Calculated properties

ScHfGe2 [Amm2] was studied in r²SCAN, where its mean interband ε2 from 800 to 2500 nm equals 24.

Ba4NpTa3O12 [Im-3m] was studied in r²SCAN+U, where its formation energy equals -3.24 eV per atom.